Al2 As3 Ga1 (space group I4̄m2), at the lattice parameters of GaAl₂P₃ by DFT-PBEsol → isotropic shear modulus μ (Hill approximation) 40.03 GPa, E_VRH 107.6 GPa, elastic modulus C11 179.0 GPa, elastic modulus C12 68.03 GPa, elastic modulus C13 97.65 GPa
Al2 As1 Bi1 (space group P3m1) by DFT-r2SCAN → isotropic shear modulus μ (Hill approximation) 31.54 GPa, E_VRH 79.58 GPa, elastic modulus C11 101.0 GPa, elastic modulus C12 38.61 GPa, elastic modulus C13 24.59 GPa, elastic modulus C33 123.1 GPa
Al1 O3 V1 (space group Pm3̄m) by PET-OMat-S (machine-learned potential) → isotropic shear modulus μ (Hill approximation) 90.75 GPa, E_VRH 235.3 GPa, elastic modulus C11 344.6 GPa, elastic modulus C12 116.5 GPa, elastic modulus C44 77.83 GPa, Poisson's ratio (Voigt–Reuss–Hill average) 0.296
Ruddlesden-Popper Sr2HfO4 (space group I4/mmm), at 4 GPa by DFT-PBE → isotropic shear modulus μ (Hill approximation) 76.75 GPa, E_VRH 195.0 GPa, elastic modulus C11 292.1 GPa, elastic modulus C12 54.72 GPa, elastic modulus C13 79.85 GPa
Mn1 O6 Sr2 Zr1 (space group P4/mmm) by PET-OMat-S (machine-learned potential) (remark: not the ground state) → isotropic shear modulus μ (Hill approximation) 95.33 GPa, E_VRH 232.8 GPa, elastic modulus C11 278.4 GPa, elastic modulus C12 101.4 GPa, elastic modulus C13 60.17 GPa, elastic modulus C33 258.6 GPa
Ca1 O6 Sn1 Zr2 (space group Pmm2) by MACE-MPA-0 (machine-learned potential) (remark: doubtful: it relaxed to a cell whose proportions differ from the given one's by over 8%) → isotropic shear modulus μ (Hill approximation) 22.08 GPa, E_VRH 60.62 GPa
Bi1 O6 Ru1 V2 (space group R3) by PET-OMat-S (machine-learned potential) (remark: not the ground state) → isotropic shear modulus μ (Hill approximation) 38.96 GPa, E_VRH 107.9 GPa, elastic modulus C11 228.7 GPa, elastic modulus C12 156.1 GPa, elastic modulus C13 130.0 GPa, elastic modulus C33 161.5 GPa
InGaO3 (space group P63/mmc) by DFT-r2SCAN → isotropic shear modulus μ (Hill approximation) 83.00 GPa, E_VRH 218.4 GPa, elastic modulus C11 298.2 GPa, elastic modulus C12 161.9 GPa, elastic modulus C13 140.8 GPa